Calculations on Cr4AlGa [Cmmm] with LDA yield a heat of formation of -0.1 eV/atom. With MACE-MPA-0 (machine-learned potential), we obtain for VNbCN [C2/m] a heat of formation of -0.7 eV/atom. With rVV10, we obtain for C12H14N2O2Se4 [P21/c] a min. optical phonon freq. at Γ (imag. as negative) of 29.82 cm^-1. Calculations on RuPd2NiSi4 [#6] (-1% uniaxial strain along [010]) with PBEsol yield a V/N of 13 Å³ per atom. With r2SCAN, we obtain for Sn3SeTe2 [#139] (at 1 GPa) a V/N of 30 Å³ per atom. Calculations on Cd6HgTe7 [R3m] with PBEsol (remark: doubtful: the gap is so narrow that the bands may be inverted) yield an effective mass of electrons of 0.03 m₀. Calculations on ordered Zn0.5Cd0.5S0.25Se0.5Te0.25 [#38] with MACE-MPA-0 (machine-learned potential) yield a V/N of 27 Å³ per atom. Calculations on ReW3Se7Te [#156] with rVV10 yield a min. optical phonon freq. at Γ (imag. as negative) of 13.50 cm^-1. With LDA, we obtain for KTlZn2P2 [#164] a harmonic average of the effective mass of holes over crystal directions of 0.197 m₀. Calculations on HfScLiCuSn4 [#25] with AM05 yield a mean density of states in a window of roughly ±0.2 eV centred on EF of 0.499 states/eV per atom. Calculations on Pt2AuSn4 [R-3m] with PET-OMat-S (machine-learned potential) yield a C44 of 21.27 GPa, a VRH Poisson's ratio of 0.379, a longitudinal sound velocity vl (polycrystalline) of 3.336 km s⁻¹, a transverse sound velocity vt of the polycrystalline aggregate of 1.473 km s⁻¹ and a ΘD (elastic) of 174.4 K. With optB88-vdW, we obtain for ordered LuTa0.5Nb0.5O4 [#3] (remark: doubtful: it includes the strain energy of another functional's geometry) a heat of formation of -3.5 eV/atom. With r2SCAN, we obtain for W3Au [#223] (+1.6% uniaxial strain along [111]) a unit cell dimension a of 5.047 Å, a crystallographic density Dx of 19.34 g cm⁻³, an average nearest-neighbour interatomic distance of 2.598 Å, a shortest center-to-vertex distance in the Au coordination polyhedron of 2.819 Å, a largest Au–ligand distance in the first coordination shell of 2.824 Å and an average transverse strain of -0.668 %. With LDA, we obtain for RbCuC2 [P42/mmc] a heat of formation of 0.4 eV/atom. Calculations on Rh2Pt5 [#12] (-1% uniaxial strain along [100]) with r2SCAN yield a largest Pt–ligand distance in the first coordination shell of 2.815 Å and an average transverse strain of 0.379 %. Calculations on CsMg4SbP2 [#123] with MACE-MPA-0+D3(BJ) (machine-learned potential) yield a B0 of 29 GPa. With r2SCAN, we obtain for Ba2PtCu [#160] a V/N of 37 Å³ per atom. With PET-OMat-S (machine-learned potential), we obtain for CoFeAs [#129] (remark: without LO-TO splitting) a highest Γ-point phonon frequency of 307 cm^-1. With r2SCAN, we obtain for ordered TaSb0.5As0.25P0.25 [#164] a C33 of 192.2 GPa, a C44 of 107.8 GPa and a VRH Poisson's ratio of 0.384. Calculations on SnPt2SSe5 [#156] with SevenNet-0 (machine-learned potential) (remark: doubtful: it includes the strain energy of another functional's geometry) yield a heat of formation of -0.4 eV/atom. With TM, we obtain for ordered Hf0.2Ti0.8W [#123] a V/N of 16 Å³ per atom. With MEAM (force field), we obtain for Mn3Co2Ni7 [Pmmm] (-2.25% uniaxial strain along [100], other dimensions held) a strain energy Es of 4.480 meV per atom and an axial stress under uniaxial loading (tensile positive) of -5.765 GPa. Calculations on zirconium monosulfide [#186] with PBEsol yield a heat of formation of -1.2 eV/atom. Calculations on CdSb2 [#98] with TPSS yield a heat of formation of 0.0 eV/atom. Calculations on Fe4Pt3Ag2 [#12] with SevenNet-0 (machine-learned potential) yield a V/N of 15 Å³ per atom. Calculations on Ti2Cu3Al [Cmmm] with PBEsol+SOC yield a mean density of states in a window of roughly ±0.2 eV centred on EF of 0.787 states/eV per atom, a highest spin magnetic moment among all atomic sites of 0.458 Bohr magnetons and a largest orbital moment magnitude on any atom of 0.003 Bohr magnetons. Calculations on MgSc2SnN4 [Pmm2] with WC yield a calculated band-gap energy of 0.5 eV. Calculations on Ca2MnCl6 [#148] with HSE06 yield a calculated band-gap energy of 5.4 eV. With PET-OMat-S (machine-learned potential), we obtain for Pb5Se4Te [P63/mmc] a V/N of 38 Å³ per atom. Calculations on ReNiSn [#215] (at 10 GPa) with r2SCAN yield a calculated band-gap energy of 0.0 eV. With HSE06, we obtain for LaMnSiN [#129] a net magnetic moment μ of 0.7 μ_B/atom. Calculations on RhAgCu2 [Pmm2] with SevenNet-0 (machine-learned potential) yield a V/N of 14 Å³ per atom.